We ran DFT (LDA) on the Mg$_4$AuZn$_3$ (10-10) surface [R-3m] (4.0 Å film) (remark: doubtful) and found that its density of states within about 0.2 eV of the Fermi level is 0.412 states/eV per atom.